Simulation summary

Si(100)-(2×1), with one H on each dimer atom, etch step (*Si)2(*SiH)SiH + H2O2(g) → (*Si)(*SiH)SiH(OH) + *Si(OH) (H2O2 breaking the Si-Si back bond; doped with P; P in place of a subsurface Si, two bonds from the site), 1.18 nm² cell | rev-vdW-DF2//r2SCAN+rVV10 (remark: not checked against measurements; a state is metallic, and so sensitive to the k-mesh; for very heavy doping, and the dopant's effect is uncertain by about 0.1 eV) | energy of the product state with respect to the non-interacting reactants -3.78 eV
reaction Al(dmap)(CH3)* → Al(dmap)* + CH3* on Al-terminated NiAl(100), dmap: 1-dimethylamino-2-propoxide | harmonic transition-state theory on r2SCAN+rVV10//rev-vdW-DF2 (remark: the same calculation in rev-vdW-DF2 missed its lab check on barriers; no saddle was found on the path) | log10 of the forward rate constant in s⁻¹ at 200 °C 12.1 | log10 of the forward rate constant in s⁻¹ at 300 °C 12.2 | log10 of the forward rate constant in s⁻¹ at 400 °C 12.4 | log10 of the reverse rate constant in s⁻¹ at 300 °C, per site at unit coverages 7.2
bilayer GaSe-structure In2SSe in AbbA BccB stacking with Se faces meeting at the interface (S-In-In-Se below, Se-In-In-S above), anion positions in capital letters, lowest atomic plane first | DFT (LDA) (remark: not checked against measurements) | valence-band maximum (VBM) vs. vacuum above the slab -6.086 eV | E_C − E_vac,top -4.927 eV
densified vitreous SiO2, reaction Si-O + H2 → Si-H + H-O of one molecule with one Si-O bond, attack on the Si of an SiO4 unit at one 1.65 Å bond chosen for a low saddle point, leaving O shared by 2 Si with a bridging angle of 123° | transition-state theory on r2SCAN+rVV10 (remark: not checked against measurements; the glass is a bond-switching model; no tunnelling or back reaction) | pre-exponential factor including the ZPE term at 900 °C (log10 of the value in s⁻¹) 11.0
amorphous In-Ga-O with In:Ga = 1:5, O atom (neighbours Ga at 1.81 Å (which has 4 O), Ga at 2.03 Å (6 O), Ga at 2.05 Å (5 O), Ga at 2.19 Å (5 O); 2.34 Å from the defect) at an O vacancy (charge +2; the missing O was bonded to 3 Ga; nearest metals Ga at 2.1 Å, Ga at 2.5 Å, Ga at 2.8 Å, Ga at 3.1 Å and Ga at 3.2 Å), broadening of 1 eV, energy axis shifted so the ZnO peak matches experiment | LAK with a full core hole on r2SCAN geometries (remark: such values missed their lab check; a learned potential made the glass) | photon energy at which the O K-edge absorption cross section first reaches 0.25 Mb 532.42 eV | E_centroid (O K-edge XAS, 528–548 eV) 538.83 eV | O K-edge NEXAFS peak position (1st of 2) 534.6 eV | hν at the 2nd of 2 O K-edge absorption maxima 539.7 eV
amorphous In-Ga-O with In:Ga = 3:1, Ga atom (bonded to 4 O; 3.68 Å from the defect) at an O vacancy holding one H (charge -1; as H on metal; the missing O was bonded to 3 In and 1 Ga; nearest metals In at 2.1 Å, In at 2.2 Å, Ga at 2.5 Å, In at 2.7 Å and In at 3.6 Å) | HSE06 on r2SCAN geometries (remark: such values missed their lab check; a learned potential made the glass; it may ionize in a larger cell; metals trap two of the electrons, and in HSE06 such forms are almost never as stable as charge +1) | nuclear quadrupole coupling constant C_Q of ⁷¹Ga 18.3 MHz
ordered In0.25Al0.75As [No. 215], Rh atom occupying an Al lattice site, ordered alloy | r2SCAN with HSE06 band edges + a polaron self-interaction correction (remark: less sure for a partly filled d or f shell; may be too deep; a charge may not be stable) | (+1/0) defect level above the top of the valence band 0.65 eV | (+1/0) defect level below the bottom of the conduction band 1.50 eV
surface reaction SiH3Cl_ad → SiH2Cl_ad + H_ad on Si-terminated Mo3Si(110) in the presence of 17.0 coadsorbed O per nm², supercell area of 1.35 nm² | rev-vdW-DF2 (remark: this method missed its lab check on clean surfaces' barriers; the layer has a lower arrangement that the search missed; the surface itself rearranges; counts from the reactant's rearranged layer; the top may be too high, as its layer is in a higher form than the reactant's; the search may have missed a lower arrangement of the layer; may include a further rebuilding of the surface; only an estimate, as no saddle converged) | E_TS relative to the gas-phase reactant 3.94 eV
reaction Ir(MeCp)(chd)* → Ir(cyclo[C(CH2)CHCHCHCH])(chd)* + H* on Ir(211) precovered with 7.7 CO per nm², 1.82 nm² cell, chd: 1,3-cyclohexadiene | harmonic transition-state theory on r2SCAN+rVV10//rev-vdW-DF2 (remark: the same calculation in rev-vdW-DF2 missed its lab check on clean surfaces' barriers; an adsorbate's ring lies on the surface, and has nearly left its metal; may be too fast, as any rise to the separated fragments isn't counted) | log10 of the forward rate constant in s⁻¹ at 200 °C 9.1 | log10 of the forward rate constant in s⁻¹ at 300 °C 9.7 | log10 of the forward rate constant in s⁻¹ at 400 °C 10.1
amorphous mixed oxide of indium, gallium and zinc in the atomic proportions 1:4:1, hydroxyl's O at interstitial H (charge +1) | HSE06 on r2SCAN geometries (remark: such values missed their lab check; a learned potential made the glass; some sites include a lasting rearrangement of the glass) | average absolute ¹⁷O quadrupole coupling constant C_Q for 32 sites 6.05 MHz | 32-site minimum of the magnitude of C_Q = eQV_zz/h for O-17 3.20 MHz | highest absolute value of C_Q(¹⁷O) across 32 sites 7.89 MHz | site-to-site variation in the absolute ¹⁷O quadrupole coupling constant C_Q (1σ, 32 sites) 1.20 MHz | average absolute quadrupolar coupling constant C_Q of O-17, 7 sites bonded to 2 Ga 6.30 MHz | average magnitude of C_Q = e²qQ/h for ¹⁷O over the 6 sites with a bonding environment of 1 Ga and 1 Zn 6.56 MHz
SnO2 (amorphous), reaction Sn-O + CH3OH → Sn-OCH3 + H-O of one molecule with one Sn-O bond, attack on the Sn of an SnO6 unit at one 1.92 Å bond chosen for a low saddle point, leaving O shared by 2 Sn with a bridging angle of 140° | rev-vdW-DF2 on r2SCAN+rVV10 geometries (remark: barely checked against measurements; a learned potential made the glass; other bonds change too; probably about 0.2 eV too low, to judge by coupled cluster on molecules; the search is unsure in glasses with a metal; the attacked bond doesn't fully break) | reaction barrier measured from the free molecule and the empty glass 1.33 eV
zinc-blende ZnS(110), with one H2S for each top Zn, a third of them split into SH and H, Si atom (in SiH3; bonded to 3 H, and to S of the surface) of the adsorbed product of the step S-H* + SiH3(NiPr2) → S-SiH3* + HNiPr2, coverage 0.82 per nm² | r2SCAN ΔSCF on r2SCAN+rVV10 geometries (remark: not checked against measurements; the surface is metastable, as it has a lower form; the product may have lower forms) | Si 2p3/2 core-electron binding energy shift (ΔCEBE) relative to Si attached to 3 H and N in an isolated SiH3(NiPr2) molecule -0.94 eV | initial-state Si 2p3/2 CLS vs. Si bonded to 3 H and N in gas-phase SiH3(NiPr2) 0.50 eV | final-state part of the Si 2p3/2 binding-energy shift vs. Si bonded to 3 H and N in gas-phase SiH3(NiPr2) -1.44 eV
(10-10) face of beta-Si3N4 bearing 4.5 NH2 and 4.5 NH species per square nanometre, surface N atom (bonded to 2 H and Si, and to Ga of the adsorbate; donating 2 H bonds to N; 0.1 Å above the adsorbate-free surface's top heavy atom) beside intact adsorbed GaMe3, adsorption density 0.76 nm⁻² | r2SCAN+rVV10 | N-H bond distance 1.02 angstrom | N-Si bond distance 1.77 angstrom | N–Ga bond length to the adsorbate 2.13 angstrom | shortest donated H···N hydrogen-bond length 1.98 angstrom
bare wurtzite ZnO(10-10), Cl atom (in Cl2Ti; bonded to Ti, and to Zn of the surface) of the adsorbed product of the step TiCl3* → TiCl2* + Cl* (earlier: TiCl4 dissociates at its bond to Cl), coverage 0.75 per nm² | r2SCAN on r2SCAN+rVV10 geometries (remark: the product may have lower forms) | ground-state Bader charge of Cl -0.62 e | Cl Bader charge (core-hole state, incl. hole charge) 0.05 e | Bader electrons gained by the adsorbate upon core-hole creation (overestimates the charge transfer) 0.33
C on O's site with added H near the interface of amorphous Al2O3 on bixbyite In2O3(001), 2.5 Å into the bixbyite In2O3 from interface 1 | hybrid DFT (HSE06) (remark: one site in one model; the passivant doesn't stay bonded at the defect; its depth differs with its charge) | net spin moment, q = +7 0.00 Bohr magnetons
H2O2(ad) → OOH(ad) + H(ad) on Cp/Mo(110) (Cp precoverage 2.3 × 10¹⁴ cm⁻²), supercell area of 1.75 nm² | optB88-vdW//rev-vdW-DF2 (remark: the same calculation in rev-vdW-DF2 missed its lab check on clean surfaces' barriers; only an estimate, as no saddle converged; a reactant or product has no intact minimum; the clean surface's cell may differ in width; the clean surface's value is doubtful) | E_TS(covered) − E_TS(clean), both relative to the gas phase -0.72 eV